Computed values

| Formula | Space group | Case | Theory | Remark | Result |
|---|---|---|---|---|---|
| rhombohedral C1 Ga1 Hf2 | R$\bar{3}$m | - | DFT (PBEsol) | - | softest optical mode frequency at q = 0 (negative if unstable) 117.9 cm⁻¹ |
| rhombohedral Ba1 Ni4 O8 | R$\bar{3}$m | Mn$_\text{Ni}$ center (site 1 of 2), 1/8 substitution | hybrid DFT (HSE06) | doubtful: the cells may differ in a second way, such as a distortion that only some of them made, so their differences needn't come from the stated change | D(E) averaged from about 0.4 eV below to about 0.4 eV above E$_{F}$ 0.004 states/eV per atom |
| monoclinic C4 Hf3 Ti1 | C2/m | Mg$_\text{Ti}$ center, 1/6 substitution | hybrid DFT (HSE06) | doubtful: it includes the strain energy of another functional's geometry | ΔE$_{sub}$ 5.20 eV |
| orthorhombic Fe2 Pd6 V1 | Fmmm | - | PBEsol+DMFT | - | largest screened d-shell local moment in the paramagnetic phase 2.693 Bohr magnetons; max. d-shell μ$_{inst}$ 2.869 Bohr magnetons |
| orthorhombic Ag1 C1 N1 O1 | Cmcm | N$_\text{C}^{×}$ center, 32-atom cell, chemical potentials of the pure elements | r2SCAN+D3(BJ) | - | formation energy E$_{f}$ 1.30 eV |
| tetragonal Cu1 Nb5 | P4/mmm | (110) surface plane, 4.7 Å thick | DFT (PBEsol) | - | D(E) averaged from about 0.2 eV below to about 0.2 eV above E$_{F}$ 1.315 states/eV per atom |
| tetragonal Ag3 Ba1 Sn1 | I4mm | (100) surface plane, 5.0 Å thick | mTASK | - | calculated energy gap 0.00 eV |
| Cd2ZnSe3 | Imm2 | Ga substituting for Cd, 1 in 10 | PET-MAD-S 1.6 (machine-learned potential) | - | ΔE$_{sub}$ 0.51 eV |
| TaNb4VN6 | R3 | neutral Ta vacancy, 48-atom cell | DFT (PBEsol) | - | D(E) averaged from about 0.4 eV below to about 0.4 eV above E$_{F}$ 0.301 states/eV per atom |
| S3 Se1 Sn1 Ti1 | - | V$_\text{Se}^{×}$ center (next to 2 Sn and 1 Ti) in a sheet, calculated in a cell of 36 atoms | hybrid DFT (HSE06) | doubtful | E$_{vac}$ − E$_{CBM}$ 5.18 eV |
| tetragonal As4 Cd1 Si2 Zn1 | I$\bar{4}$ | - | DFT (PBEsol) | - | directional harmonic mean hole mass ⟨1/m$_{h}$*⟩⁻¹ 0.150 m₀; mixing energy relative to ZnSiAs$_{2}$ and CdSiAs$_{2}$ in the I$\bar{4}$2d structure 9.119 meV/atom; modulus of rigidity (Hill average) 37.52 GPa; Young's modulus (Voigt–Reuss–Hill average) 95.70 GPa; maximum zone-centre vibrational frequency of the computational cell 389.6 cm⁻¹; Poisson's ratio (Hill) 0.275 |
| orthorhombic Pt1 Ta1 | Pmma | (001) surface plane, 14.9 Å thick | r2SCAN+SOC | - | E$_{surf}$ 2.47 J/m2 |
| Rb2CuF5 | P4/mmm | - | revPBE0 | - | calculated electronic gap between occupied and empty levels 4.331 eV; highest spin magnetic moment among all atomic sites 1.191 Bohr magnetons |
| rhombohedral Al1 Ba1 Zn2 | R$\bar{3}$m | V$_\text{Al}^{×}$ center, 32-atom cell, chemical potentials of the pure elements | r2SCAN+rVV10+SOC | doubtful: it includes the strain energy of another functional's geometry | formation energy E$_{f}$ 1.20 eV |
| monoclinic Cs2 Pb1 Sn2 Te4 | C2/m | (010) surface plane, 8.8 Å thick | optPBE-vdW | - | ionization potential (IP) 4.62 eV |
| monoclinic Bi1 Nb1 Zr3 | C2/m | (001) surface plane, 11.0 Å thick | HSEsol | - | calculated energy gap 0.00 eV |